Task: estimate the HISS result for the (0 1 0) facet of Al2CuNi2Ti (space group Amm2) (4.2 Å thick layer).
Answer: electron work function 4.74 eV

Task: estimate the DFT-PBEsol result for the Cr_i⁰ defect in CrBiF6 (space group R-3) (32-atom host supercell).
Answer: calculated widest DOS gap near the Fermi level EF 0.643 eV and calculated gap between the highest occupied and lowest unoccupied levels 0.000 eV

Task: estimate the TM result for the (1 1 0) facet of CuBe (space group Pm-3m) (3.8 Å thick layer) (remark: doubtful).
Answer: DOS within ~0.2 eV of EF 0.465 states/eV per atom

Q: What does r2SCAN+rVV10 give for IrNiZr (space group Imma)?
A: The calculated Eg is 0.00 eV.

Q: What does v2-sregTM give for the (1 0 0) facet of Al3Ag4 (space group Immm) (4.6 Å thick layer) (remark: doubtful)?
A: The DOS within ~0.2 eV of EF is 0.490 states/eV per atom.

Task: estimate the r2SCAN+rVV10 result for Al substituting for Sn in SrLaFeSnO6 (space group Pc) (1 in 4) (remark: not the ground state; doubtful: it includes the strain energy of another functional's geometry).
Answer: ΔE_sub -2.40 eV

Task: estimate the DFT (LDA) result for the (10-10) facet of Sn2CuCo (space group P-3m1) (6.9 Å thick layer).
Answer: DOS within ~0.2 eV of EF 0.674 states/eV per atom

Q: What does HSE12 give for VBa3O5 (space group I4/mcm)?
A: The calculated gap between the highest occupied and lowest unoccupied levels is 3.064 eV and the max. atomic spin moment ms is 0.921 μ_B.

Q: What does WC give for the (100) surface of NiAgCu2 (space group I4/mmm) (3.7 Å film)?
A: The DOS within ~0.2 eV of EF is 0.587 states/eV per atom.

Q: What does DFT-r2SCAN give for a (100) slab of Ni2Si (~8 Å thick, outermost Ni replaced by Co) (remark: doubtful)?
A: The electron work function is 4.66 eV.

Task: estimate the r2SCAN+SOC result for the (1 0 0) facet of PtLaGe3 (space group I4mm) (4.5 Å thick layer).
Answer: electron work function 4.29 eV

Task: estimate the DFT (LDA) result for the (0 0 1) facet of AlAg (space group Fd-3m) (6.0 Å thick layer) (remark: doubtful).
Answer: DOS within ~0.2 eV of EF 0.333 states/eV per atom

Task: estimate the DFT-HSE06 result for Ga2MnMg6 (space group P-62m) (remark: not the ground state).
Answer: DOS within ~0.2 eV of EF 0.427 states/eV per atom, spin polarisation near the Fermi level -8.10 % and max. atomic spin moment ms 4.426 μ_B

Task: estimate the DFT-PBEsol result for the (1 1 0) facet of GaNiV (space group I4mm) (7.5 Å thick layer).
Answer: electron work function 4.50 eV

Task: estimate the DFT-HSE06 result for the (0 1 0) facet of Ca2C2At (space group C2/c) (4.2 Å thick layer) (remark: doubtful).
Answer: DOS within ~0.2 eV of EF 0.439 states/eV per atom

Q: What does DFT-PBEsol give for the Ta_Nb defect in NbPO5 (space group P4/nmm) (1 in every 4 substituted)?
A: The ΔE_sub is -0.56 eV.